Relaxed structures from a DFT study of interstitial H near the interface of Si3N4 on the polar faces of GaN

They can include metastable forms and reference structures, such as a clean host or a free molecule. Learned potentials proposed many of the starting structures, and made any amorphous part.

A periodic cell (Ga75H22N146Si50, charge -1), relaxed in HSE06:
293
Lattice="11.4786 0 0 -0.4415 11.4701 0 -0.2932 -0.2245 23.9293" pbc="T T T"
H 7.198 10.308 0.024
N 10.258 1.045 0.285
N 0.037 6.595 0.535
N 9.139 4.494 0.639
N 3.876 2.706 0.841
N 0.838 3.568 0.806
N 6.125 4.986 0.765
N 10.57 9.58 0.807
N 4.327 11.097 0.785
N 1.693 0.441 0.908
N 7.088 1.993 0.883
N 3.068 5.779 0.895
N 8.303 7.386 0.939
N 5.272 8.082 0.916
N 2.176 8.851 0.853
N 7.416 10.404 1.004
Ga 9.253 10.931 1.262
Ga 0.35 1.69 1.35
Ga 8.849 2.549 1.353
Ga 5.735 3.17 1.43
Ga 10.914 4.738 1.436
Ga 4.757 6.265 1.428
Ga 1.769 7.012 1.365
Ga 10.154 7.792 1.355
Ga 0.849 10.184 1.407
Ga 6.569 0.299 1.472
Ga 3.384 0.905 1.473
Ga 2.607 4.077 1.462
Ga 7.834 5.593 1.454
Ga 3.923 9.344 1.503
Ga 7.002 8.63 1.577
H 10.373 2.84 1.888
N 10.103 7.833 3.325
N 9.218 10.936 3.278
N 6.52 0.184 3.427
N 3.48 0.939 3.429
N 0.363 1.707 3.379
N 8.702 2.487 3.449
N 5.631 3.259 3.395
N 2.558 3.991 3.414
N 10.953 4.821 3.369
N 7.867 5.548 3.385
N 4.813 6.312 3.402
N 1.684 7.075 3.361
N 3.904 9.353 3.425
N 0.815 10.106 3.385
N 7.001 8.612 3.482
Ga 1.682 0.436 3.994
Ga 10.073 1.241 4.002
Ga 6.961 1.982 4.027
Ga 3.885 2.73 4.04
Ga 0.787 3.486 3.999
Ga 9.191 4.252 4.016
Ga 6.099 5.022 4.031
Ga 3.017 5.793 3.979
Ga -0.059 6.584 4.021
Ga 8.349 7.327 4.022
Ga 2.116 8.844 4.027
Ga 10.522 9.643 3.968
Ga 7.461 10.432 4.01
Ga 5.228 8.078 4.066
Ga 4.339 11.143 4.07
N 10.52 9.637 5.941
N 1.687 0.442 5.981
N 10.086 1.208 5.984
N 6.97 1.97 5.997
N 3.888 2.734 5.997
N 0.8 3.5 5.968
N 9.204 4.276 5.974
N 6.108 5.023 5.98
N 3.015 5.794 5.955
N -0.072 6.573 5.977
N 8.335 7.336 5.97
N 5.221 8.087 6.005
N 2.125 8.86 5.982
N 7.449 10.408 5.972
N 4.334 11.144 6.019
Ga 6.547 0.19 6.622
Ga 3.439 0.953 6.631
Ga 0.374 1.718 6.625
Ga 8.748 2.48 6.585
Ga 5.653 3.239 6.617
Ga 2.563 4.014 6.604
Ga 10.973 4.779 6.6
Ga 7.874 5.548 6.58
Ga 4.775 6.29 6.603
Ga 1.705 7.072 6.596
Ga 10.098 7.869 6.602
Ga 7 8.618 6.58
Ga 3.885 9.358 6.62
Ga 0.801 10.138 6.62
Ga 9.211 10.901 6.619
N 7.87 5.559 8.52
N 1.711 7.077 8.543
N 6.991 8.618 8.53
N 6.54 0.178 8.586
N 3.442 0.956 8.592
N 0.384 1.718 8.607
N 8.751 2.487 8.551
N 5.655 3.232 8.569
N 2.57 4.01 8.569
N 10.987 4.781 8.558
N 4.781 6.28 8.556
N 10.103 7.894 8.559
N 3.886 9.345 8.563
N 0.81 10.136 8.599
N 9.208 10.896 8.586
Ga 9.198 4.29 9.13
Ga -0.06 6.591 9.142
Ga 8.329 7.346 9.126
Ga 5.229 8.072 9.144
Ga 10.08 1.219 9.195
Ga 6.986 1.969 9.191
Ga 3.887 2.741 9.226
Ga 0.827 3.504 9.244
Ga 6.12 5.011 9.168
Ga 3.007 5.79 9.203
Ga 2.127 8.847 9.223
Ga 7.439 10.385 9.198
Ga 4.311 11.129 9.187
Ga 1.7 0.431 9.284
Ga 10.541 9.668 9.287
N 8.341 7.368 11.043
N 10.059 1.234 11.14
N 9.194 4.331 11.058
N 6.138 4.975 11.12
N -0.064 6.626 11.064
N 5.243 8.035 11.084
N 4.275 11.079 11.125
N 6.988 1.952 11.164
N 3.89 2.746 11.182
N 0.825 3.519 11.245
N 3.002 5.794 11.151
N 2.142 8.822 11.183
N 7.426 10.383 11.17
N 1.713 0.416 11.269
N 10.551 9.732 11.324
Ga 6.473 0.148 11.72
Ga 8.769 2.555 11.697
Ga 10.957 4.857 11.652
Ga 7.869 5.613 11.719
Ga 4.794 6.241 11.711
Ga 10.088 7.887 11.735
Ga 6.995 8.575 11.709
Ga 0.348 1.702 11.848
Ga 5.662 3.207 11.777
Ga 1.67 7.042 11.818
Ga 3.927 9.268 11.751
Ga 3.485 0.951 11.868
Ga 2.601 4.044 11.926
Ga 9.126 10.992 11.866
Ga 0.926 10.094 12.008
H 0.206 1.511 13.392
H 3.746 1.104 13.452
N 8.944 2.942 13.549
N 6.109 0.003 13.556
N 10.796 5.187 13.587
N 8.084 5.761 13.635
N 5.016 6.084 13.606
N 9.992 7.802 13.631
N 6.981 8.262 13.597
N 1.396 7.12 13.741
N 4.057 8.662 13.744
N 2.951 4.269 13.802
N 9.026 -0.01 13.941
N 5.577 3.118 13.876
H -0.016 4.525 14.008
N 1.571 9.801 13.957
H 6.547 3.371 14.091
Si 9.155 4.561 14.079
H 4.263 9.595 14.128
Si 8.398 7.401 14.152
Si 5.494 7.592 14.196
Si -0.222 6.824 14.264
Si 4.553 4.633 14.361
H 0.462 2.648 14.459
Si 2.382 8.324 14.482
H 9.325 10.967 14.488
Si 5.609 1.328 14.587
Si 6.962 11.174 14.625
Si 8.843 1.707 14.712
N 0.561 3.39 15.153
Si 0.907 10.588 15.249
N 7.265 1.368 15.288
Si 2.181 3.903 15.273
N 1.535 0.795 15.499
N 9.209 4.312 15.744
N 10.684 10.64 15.664
N 3.373 2.734 15.844
N 4.664 0.458 15.903
N 10.113 1.828 15.896
N 5.694 7.638 15.904
N 8.468 7.845 15.856
N 6.591 10.165 15.925
N -0.39 6.774 16.01
N 4.705 4.823 16.089
Si 10.621 3.451 16.167
N 2.806 8.03 16.169
Si -0.087 0.797 16.271
Si 3.03 1.171 16.276
H 9.053 5.098 16.359
N 1.952 5.246 16.402
Si 7.038 8.578 16.438
Si 9.808 7.573 16.895
Si 4.378 7.92 16.9
N 1.295 10.019 16.887
Si 5.277 10.858 16.92
Si 4.537 3.333 16.981
H 6.418 2.042 17.064
Si 3.446 5.386 17.204
Si 0.494 5.742 17.153
Si -0.358 10.193 17.288
N 4.246 9.569 17.516
N 11.073 4.207 17.604
Si 2.513 9.154 17.597
N 5.691 2.347 17.714
H 6.816 6.051 17.84
N 2.595 1.349 17.918
N 10.31 8.906 17.921
N -0.134 0.31 17.985
N 9.405 6.423 18.086
N 4.067 6.691 18.097
N 7.083 8.761 18.148
N 6.842 0.113 18.17
N 3.503 3.994 18.198
H 2.053 0.609 18.335
N 0.607 6.741 18.58
H 8.728 2.142 18.667
Si 7.934 5.99 18.797
Si 2.688 2.718 18.936
Si 7.369 10.355 18.874
Si 10.06 3.885 19.039
N 9.651 2.205 19.083
Si 5.895 1.272 19.152
N 8.356 4.422 19.328
N 2.116 8.837 19.327
Si 10.371 0.686 19.402
Si 10.574 6.507 19.375
N 8.985 10.668 19.463
Si 10.113 9.296 19.623
Si 6.506 8.118 19.716
Si 4.279 6.268 19.82
Si 1.605 7.258 19.935
N 4.986 -0.082 19.95
N 1.321 3.027 19.955
N 3.846 2.271 20.099
N 10.936 4.966 20.06
N 5.426 4.893 20.163
N 7.505 6.857 20.244
N 2.569 5.855 20.259
N 9.899 7.775 20.301
N 4.898 7.914 20.264
N 6.641 9.743 20.309
N 6.41 2.472 20.36
Si 7.113 4.045 20.432
N 2.153 0.311 20.491
Si 1.13 4.649 20.604
N -0.02 9.889 20.568
Si 1.725 10.056 20.569
Si 3.783 0.715 20.801
Si 4.905 3.354 20.757
Si 4.787 9.729 20.802
Si 1.14 1.593 21.037
N 11.003 0.936 21.089
H -0.376 10.712 21.071
N 0.698 7.351 21.536
Si 8.705 7.375 21.465
H 0.149 8.208 21.488
N 3.144 9.882 21.665
Si 7.268 10.098 21.907
N 8.354 0.285 22.055
H 7.541 0.885 22.203
N 7.361 4.308 22.156
N 0.78 4.819 22.303
N 9.555 6.029 22.332
N 8.21 8.749 22.307
N 4.524 3.621 22.409
N 5.533 10.134 22.395
N 4.09 0.929 22.471
Si 9.819 1.207 22.495
N 1.694 2.288 22.517
N 10.128 3.015 22.538
H 5.48 6.106 22.561
Si -0.163 6.22 22.652
Si 8.969 4.401 22.829
Si 5.789 4.713 22.944
Si 0.392 3.339 23.032
Si 4.065 10.822 22.965
Si 3.437 2.392 23.051
H 10.229 9.356 23.717
H 5.021 7.909 23.828
H 1.933 8.631 23.762
H 7.963 7.317 23.859

A periodic cell (Ga150H43N292Si100, charge +1), relaxed in HSE06:
585
Lattice="11.0371 11.4701 0 -11.9201 11.4701 0 -0.2932 -0.2245 23.9293" pbc="T T T"
H -4.19 10.232 0.011
H 7.242 10.303 0.021
N -1.74 12.684 0.417
N 9.719 12.703 0.442
N 0.031 6.629 0.54
N -0.41 18.106 0.534
N -2.296 4.405 0.682
N -2.722 15.89 0.67
N 0.756 3.567 0.83
N 2.17 8.855 0.835
N -0.937 9.633 0.79
N -7.19 11.077 0.764
N 4.308 11.088 0.773
N 1.258 11.892 0.848
N 6.553 13.436 0.813
N -8.101 14.183 0.83
N 3.399 14.184 0.834
N 0.32 15.035 0.827
N -5.789 16.46 0.75
N 5.69 16.451 0.761
N 1.716 20.326 0.831
N -1.385 21.108 0.787
N 3.057 5.775 0.88
N -3.169 7.35 0.929
N -6.214 8.076 0.899
N 5.267 8.085 0.896
N -10.239 11.902 0.854
N 2.613 17.247 0.88
N -3.616 18.826 0.923
N -4.052 10.382 0.997
N 7.418 10.403 1.008
N -4.906 13.448 1.042
Ga -3.007 14.009 1.201
Ga -2.239 10.958 1.329
Ga 9.228 10.975 1.318
Ga 8.297 13.97 1.252
Ga 0.396 1.681 1.36
Ga -0.533 4.876 1.415
Ga 4.745 6.283 1.418
Ga 1.779 7.031 1.367
Ga -1.34 7.835 1.354
Ga 0.847 10.177 1.395
Ga -5.437 11.615 1.445
Ga 6.09 11.742 1.45
Ga -0.006 13.145 1.354
Ga 5.251 14.642 1.408
Ga -6.335 14.73 1.42
Ga -0.943 16.368 1.412
Ga 4.311 17.724 1.418
Ga 1.339 18.499 1.368
Ga -1.787 19.315 1.351
Ga 0.392 21.653 1.394
Ga 2.555 4.092 1.468
Ga -3.634 5.553 1.46
Ga -7.577 9.317 1.494
Ga 3.918 9.344 1.494
Ga -8.559 12.368 1.461
Ga 2.945 12.37 1.452
Ga 2.147 15.552 1.465
Ga -4.072 17.037 1.458
Ga -4.477 8.588 1.57
Ga 7.002 8.618 1.562
H -4.751 13.504 2.045
N -3.129 13.97 3.243
N 0.354 1.742 3.337
N -0.513 4.832 3.336
N -1.374 7.845 3.314
N -2.262 10.937 3.299
N 9.218 10.938 3.297
N -0.089 13.211 3.328
N 8.356 13.975 3.269
N -0.954 16.302 3.33
N -1.816 19.315 3.311
N 2.567 4 3.407
N -3.605 5.549 3.379
N 4.815 6.315 3.384
N 1.69 7.089 3.352
N -7.571 9.363 3.41
N 3.909 9.363 3.412
N 0.813 10.122 3.365
N -5.39 11.667 3.394
N 6.091 11.664 3.402
N -8.445 12.417 3.405
N 3.034 12.417 3.402
N -6.268 14.726 3.372
N 5.211 14.731 3.368
N 2.127 15.469 3.405
N -4.047 17.015 3.375
N 4.373 17.785 3.386
N 1.247 18.559 3.351
N 0.371 21.592 3.364
N -4.478 8.611 3.468
N 7.003 8.611 3.464
Ga 0.796 3.509 4.001
Ga -2.269 4.266 3.984
Ga 3.021 5.807 3.984
Ga -0.053 6.599 4.019
Ga -3.126 7.329 4.023
Ga 2.122 8.86 4.025
Ga -0.946 9.642 3.982
Ga -4.021 10.42 4.018
Ga 7.455 10.428 4.01
Ga -10.245 11.92 3.99
Ga 1.243 11.919 3.987
Ga -1.826 12.704 3.992
Ga 9.647 12.707 3.994
Ga 6.57 13.465 3.957
Ga -8.033 14.202 4.041
Ga 3.46 14.202 4.029
Ga 0.362 14.978 3.997
Ga -2.708 15.738 3.978
Ga -5.818 16.506 4.029
Ga 5.66 16.497 4.023
Ga 2.581 17.274 3.982
Ga -0.495 18.072 4.019
Ga -3.569 18.806 4.019
Ga 1.675 20.329 4.026
Ga -1.394 21.117 3.979
Ga -6.253 8.078 4.064
Ga 5.229 8.086 4.061
Ga -7.144 11.15 4.066
Ga 4.345 11.157 4.058
Ga -4.924 13.459 4.052
N -2.264 4.273 5.933
N 3.022 5.802 5.947
N -0.953 9.646 5.938
N 6.565 13.455 5.928
N 0.365 14.978 5.949
N -2.708 15.739 5.927
N 2.579 17.273 5.945
N -1.394 21.115 5.936
N -1.387 1.221 5.955
N 0.807 3.509 5.954
N -0.067 6.581 5.963
N -3.136 7.342 5.96
N -6.253 8.094 5.994
N 5.226 8.092 5.992
N -9.35 8.873 5.97
N 2.129 8.872 5.97
N -4.027 10.414 5.962
N 7.454 10.411 5.959
N -7.136 11.157 6.002
N 4.342 11.157 5.999
N -10.233 11.925 5.96
N 1.245 11.925 5.958
N -1.831 12.692 5.952
N -4.916 13.453 5.968
N -8.019 14.21 5.983
N 3.459 14.21 5.977
N -5.806 16.498 5.964
N 5.673 16.501 5.962
N -0.51 18.05 5.962
N -3.578 18.809 5.957
Ga 0.377 1.73 6.626
Ga -2.717 2.49 6.587
Ga 2.572 4.024 6.605
Ga -0.501 4.787 6.594
Ga -3.596 5.549 6.568
Ga 4.781 6.3 6.604
Ga 1.711 7.083 6.596
Ga -1.376 7.875 6.606
Ga -4.476 8.619 6.583
Ga 7.003 8.623 6.58
Ga -7.587 9.365 6.618
Ga 3.894 9.37 6.615
Ga -10.673 10.148 6.622
Ga 0.809 10.149 6.622
Ga -2.263 10.909 6.616
Ga 9.214 10.909 6.613
Ga -5.365 11.663 6.623
Ga 6.118 11.677 6.6
Ga -8.478 12.432 6.63
Ga 3.005 12.433 6.622
Ga -0.06 13.2 6.624
Ga -3.146 13.964 6.603
Ga -6.258 14.72 6.615
Ga 5.231 14.711 6.593
Ga 2.135 15.491 6.599
Ga -0.94 16.256 6.591
Ga -4.036 17.021 6.569
Ga 4.341 17.765 6.602
Ga 1.27 18.551 6.596
Ga -1.819 19.346 6.604
N -2.721 2.495 8.538
N -0.488 4.789 8.544
N -3.6 5.563 8.503
N -6.692 6.286 8.547
N 4.788 6.286 8.548
N 1.716 7.085 8.536
N -4.483 8.626 8.524
N 6.996 8.625 8.522
N -3.161 13.965 8.546
N 5.225 14.705 8.542
N -0.93 16.258 8.541
N -4.041 17.032 8.503
N 1.274 18.555 8.535
N 0.388 1.726 8.595
N 2.576 4.017 8.56
N -1.371 7.902 8.553
N -7.588 9.354 8.554
N 3.892 9.354 8.552
N -10.664 10.145 8.59
N 0.815 10.145 8.59
N -2.266 10.907 8.573
N 9.213 10.907 8.571
N -5.374 11.661 8.573
N 6.106 11.663 8.56
N -8.475 12.433 8.58
N 3.004 12.433 8.575
N -0.054 13.196 8.593
N -6.255 14.706 8.554
N 2.134 15.487 8.555
N -1.813 19.371 8.551
Ga -2.275 4.298 9.131
Ga -0.055 6.598 9.142
Ga -3.145 7.351 9.125
Ga -6.246 8.078 9.145
Ga 5.233 8.08 9.144
Ga -2.714 15.771 9.135
Ga -0.497 18.068 9.14
Ga -3.587 18.823 9.124
Ga -1.394 1.226 9.195
Ga 0.832 3.512 9.243
Ga -5.352 5.014 9.159
Ga 3.012 5.798 9.204
Ga -9.348 8.856 9.223
Ga 2.133 8.856 9.222
Ga -4.034 10.393 9.199
Ga 7.442 10.396 9.191
Ga -7.164 11.137 9.187
Ga 4.319 11.139 9.178
Ga -1.832 12.695 9.2
Ga -4.928 13.447 9.198
Ga 6.55 13.447 9.189
Ga -8.027 14.218 9.225
Ga 3.455 14.218 9.215
Ga 0.392 14.982 9.241
Ga -5.793 16.488 9.166
Ga 2.571 17.267 9.201
Ga -0.932 9.676 9.287
Ga -10.217 11.909 9.284
Ga 1.265 11.909 9.281
Ga -1.376 21.147 9.286
N -3.135 7.373 11.038
N -3.577 18.843 11.037
N -1.416 1.24 11.134
N -2.279 4.337 11.054
N -5.337 4.979 11.109
N 3.006 5.8 11.148
N -0.06 6.631 11.06
N -6.232 8.042 11.08
N 5.247 8.041 11.079
N -7.199 11.087 11.119
N 4.281 11.087 11.113
N -1.856 12.71 11.138
N -2.72 15.807 11.056
N -5.778 16.45 11.113
N 2.564 17.27 11.145
N -0.502 18.101 11.059
N 0.829 3.526 11.237
N -9.334 8.829 11.179
N 2.146 8.828 11.178
N -4.049 10.391 11.165
N 7.429 10.391 11.16
N -4.927 13.429 11.161
N 6.552 13.429 11.155
N -8.025 14.223 11.176
N 3.455 14.223 11.169
N 0.388 14.996 11.235
N -0.926 9.738 11.318
N -10.205 11.893 11.26
N 1.275 11.893 11.258
N -1.368 21.208 11.317
Ga -2.705 2.561 11.698
Ga -0.518 4.864 11.654
Ga -3.607 5.618 11.717
Ga -6.68 6.245 11.708
Ga 4.798 6.247 11.71
Ga -1.388 7.892 11.735
Ga -4.48 8.581 11.708
Ga 6.998 8.582 11.706
Ga 3.931 9.276 11.748
Ga -5.445 11.625 11.723
Ga 6.034 11.625 11.718
Ga -3.145 14.031 11.702
Ga -0.958 16.334 11.655
Ga -4.048 17.089 11.72
Ga -1.83 19.362 11.733
Ga 0.353 1.71 11.846
Ga 1.674 7.049 11.819
Ga -7.549 9.274 11.75
Ga -0.085 13.179 11.846
Ga -6.255 14.683 11.779
Ga 5.224 14.682 11.774
Ga 1.233 18.518 11.817
Ga 2.604 4.05 11.926
Ga -2.35 10.997 11.868
Ga 9.127 10.998 11.864
Ga -8.434 12.427 11.866
Ga 3.048 12.428 11.86
Ga 2.166 15.519 11.922
Ga -10.551 10.101 12.007
Ga 0.93 10.101 12.006
H 0.214 1.518 13.39
H -8.19 12.576 13.448
H 3.293 12.577 13.442
H -0.225 12.988 13.39
N -2.532 2.947 13.55
N -0.681 5.193 13.588
N -3.394 5.767 13.632
N -6.461 6.088 13.603
N 5.017 6.088 13.605
N -1.485 7.809 13.631
N -4.497 8.27 13.597
N 6.982 8.269 13.595
N -5.811 11.484 13.557
N 5.667 11.482 13.552
N -2.973 14.417 13.552
N -1.121 16.663 13.588
N -3.834 17.237 13.634
N -1.926 19.279 13.63
N 1.397 7.126 13.741
N -7.422 8.669 13.742
N 4.058 8.668 13.742
N 0.956 18.597 13.739
N 2.949 4.273 13.803
N 2.51 15.744 13.8
N -2.893 11.467 13.941
N 8.585 11.466 13.938
N -6.343 14.594 13.877
N 5.136 14.594 13.873
H -0.015 4.53 14.009
N -9.913 9.811 13.959
N 1.57 9.808 13.956
H -0.454 16.001 14.009
Si -2.322 4.567 14.079
H -7.214 9.602 14.126
H 4.265 9.601 14.126
H 6.106 14.848 14.089
H -5.374 14.851 14.093
Si -2.762 16.038 14.079
Si -3.08 7.407 14.151
Si -5.985 7.597 14.194
Si 5.495 7.598 14.194
Si -3.521 18.878 14.15
Si -0.221 6.829 14.265
Si -0.662 18.301 14.263
Si -7.369 16.109 14.363
Si 4.112 16.108 14.36
H 0.456 2.654 14.466
Si 2.383 8.331 14.48
H -2.154 10.972 14.49
H 9.323 10.972 14.487
H 0.018 14.125 14.461
Si 1.939 19.804 14.48
Si -4.516 11.179 14.625
Si 6.962 11.178 14.622
Si -6.304 12.808 14.593
Si 5.173 12.806 14.588
Si -3.075 13.184 14.716
Si 8.402 13.184 14.714
N 0.557 3.396 15.161
Si 0.906 10.594 15.25
N 0.119 14.865 15.158
Si 2.178 3.908 15.274
Si -10.578 10.596 15.253
N -4.653 12.843 15.294
N 6.824 12.841 15.29
Si 1.74 15.378 15.271
N -10.392 12.272 15.511
N 1.091 12.271 15.505
N -2.271 4.32 15.745
N -0.796 10.646 15.671
N -2.709 15.79 15.745
N -1.243 22.118 15.676
N 2.932 14.211 15.848
N -1.372 1.835 15.909
N -5.786 7.643 15.905
N 5.695 7.642 15.905
N -3.012 7.849 15.858
N -4.889 10.17 15.927
N 6.591 10.17 15.926
N -7.256 11.939 15.909
N 4.223 11.936 15.904
N -1.81 13.304 15.909
N -8.55 14.211 15.852
N -3.452 19.321 15.856
N -0.392 6.779 16.015
N -0.832 18.251 16.013
N -7.218 16.3 16.093
N 4.264 16.3 16.09
Si -0.862 3.458 16.174
N -8.674 8.04 16.17
N 2.808 8.036 16.171
Si -1.299 14.927 16.17
Si -0.093 0.804 16.28
Si -0.528 12.273 16.274
Si -8.894 12.649 16.281
Si 2.588 12.648 16.277
H -2.437 5.106 16.357
N 1.948 5.25 16.408
Si -4.442 8.582 16.435
Si 7.038 8.583 16.435
H -2.868 16.578 16.357
N 1.51 16.721 16.404
Si -1.673 7.577 16.897
Si -7.102 7.926 16.899
Si 4.38 7.926 16.899
N -10.189 10.026 16.893
N 1.294 10.024 16.89
Si -6.206 10.862 16.914
Si 5.275 10.864 16.916
Si -2.114 19.048 16.895
Si -7.387 14.811 16.987
Si 4.097 14.809 16.983
H -5.506 13.523 17.071
H 5.973 13.515 17.064
Si 3.443 5.393 17.205
Si 0.491 5.747 17.156
Si 3.005 16.862 17.203
Si 0.053 17.218 17.152
Si -0.358 10.194 17.289
Si -0.804 21.667 17.295
N -7.232 9.576 17.522
N 4.249 9.575 17.521
N -0.412 4.212 17.616
Si -8.967 9.162 17.592
Si 2.515 9.161 17.594
N -0.849 15.681 17.612
N -6.23 13.829 17.726
N 5.25 13.822 17.719
H -5.111 17.515 17.845
H -4.671 6.059 17.858
N -1.169 8.91 17.931
N -9.326 12.826 17.928
N 2.154 12.826 17.923
N -1.616 20.381 17.933
N -0.141 0.313 18.002
N -0.575 11.782 17.994
N -2.078 6.433 18.096
N 4.066 6.696 18.102
N -4.394 8.767 18.15
N -2.519 17.898 18.089
N 3.621 18.168 18.101
N 3.502 4.004 18.21
N 7.085 8.764 18.151
N -5.075 11.588 18.17
N 6.405 11.587 18.172
N 3.064 15.473 18.205
H -9.881 12.088 18.333
H 1.611 12.083 18.334
N 0.604 6.744 18.59
H -3.15 13.606 18.619
N 0.163 18.214 18.586
H 8.3 13.614 18.671
Si -3.547 5.998 18.807
Si -3.988 17.46 18.795
Si -4.105 10.36 18.867
Si 7.368 10.357 18.874
Si -9.244 14.2 18.939
Si 2.241 14.198 18.935
Si -1.853 15.359 19.047
N -1.829 2.209 19.12
Si -1.417 3.892 19.051
Si -6.017 12.741 19.144
Si 5.465 12.745 19.149
N -2.267 13.675 19.117
N -3.122 4.431 19.345
N -9.368 8.846 19.328
N 2.114 8.844 19.33
N -3.562 15.893 19.338
Si -1.115 0.684 19.414
Si -0.91 6.514 19.379
Si -1.546 12.152 19.403
Si -1.351 17.982 19.372
N -2.495 10.672 19.479
N 8.978 10.671 19.494
Si -1.364 9.298 19.627
Si -1.812 20.767 19.63
Si -4.974 8.128 19.713
Si 6.504 8.121 19.713
Si 4.276 6.275 19.819
Si 3.837 17.746 19.819
Si 1.606 7.265 19.934
Si 1.164 18.735 19.93
N 1.306 3.031 19.968
N -6.941 11.401 19.951
N 4.544 11.4 19.953
N 0.869 14.503 19.963
N -0.548 4.978 20.08
N -8.1 13.76 20.123
N 3.379 13.76 20.12
N -0.988 16.446 20.076
N -6.487 16.361 20.186
N 4.988 16.375 20.18
N -4.421 18.325 20.248
N 2.567 5.86 20.273
N -3.978 6.87 20.258
N -1.58 7.78 20.319
N -6.581 7.929 20.265
N 4.899 7.918 20.27
N 6.642 9.748 20.314
N -4.838 9.76 20.31
N 2.124 17.332 20.269
N -2.022 19.244 20.314
Si -4.367 4.045 20.438
N -5.511 13.931 20.379
N 5.959 13.95 20.363
Si -4.808 15.512 20.43
N -9.78 11.789 20.505
N 1.706 11.788 20.5
Si 1.126 4.66 20.61
N -0.021 9.892 20.578
Si -9.765 10.062 20.564
Si 1.725 10.062 20.568
Si 0.69 16.13 20.605
N -0.469 21.36 20.581
Si -6.696 9.735 20.788
Si 4.787 9.738 20.797
Si -8.147 12.198 20.795
Si 3.34 12.198 20.798
Si -7.018 14.823 20.762
Si 4.457 14.833 20.755
Si 1.128 1.601 21.046
Si 0.703 13.073 21.042
N -0.488 0.935 21.135
H -0.378 10.701 21.096
N -0.918 12.412 21.122
H -0.827 22.171 21.099
Si -2.784 7.389 21.472
N 0.698 7.362 21.548
H 0.154 8.222 21.496
Si -3.228 18.846 21.462
N 0.256 18.834 21.545
H -0.291 19.692 21.493
N -8.342 9.884 21.659
N 3.145 9.886 21.664
Si -4.221 10.105 21.906
Si 7.264 10.089 21.911
H -4.345 12.407 21.932
N -3.555 11.777 22.099
N -4.115 4.303 22.175
N 7.93 11.745 22.15
N -4.555 15.762 22.176
N 0.774 4.829 22.321
N 8.2 8.739 22.322
N -3.272 8.768 22.326
N 0.333 16.299 22.317
N -1.936 6.035 22.364
N 5.535 10.143 22.398
N -5.952 10.15 22.392
N -7.392 15.09 22.423
N 4.078 15.101 22.413
N -2.372 17.499 22.355
Si -1.672 1.256 22.5
N 1.672 2.301 22.535
N -1.359 3.033 22.522
H 7.126 12.287 22.483
N -7.842 12.406 22.476
N 3.637 12.405 22.474
Si -2.106 12.732 22.463
N 1.237 13.769 22.534
N -1.803 14.502 22.519
H -5.991 6.117 22.566
H 5.49 6.129 22.555
Si -0.168 6.236 22.64
Si -0.604 17.706 22.635
Si -2.51 4.4 22.836
Si -2.942 15.877 22.817
Si -7.439 10.814 22.936
Si -6.135 16.201 22.922
Si 5.345 16.189 22.938
Si 0.372 3.353 23.037
Si 4.057 10.825 22.951
Si -8.51 13.871 23.033
Si 2.991 13.872 23.042
Si -0.054 14.821 23.034
H 1.931 8.634 23.745
H -1.301 9.392 23.701
H 1.476 20.099 23.741
H -1.749 20.868 23.698
H -3.513 7.277 23.849
H -6.465 7.9 23.811
H 5.015 7.919 23.808
H -3.959 18.766 23.844
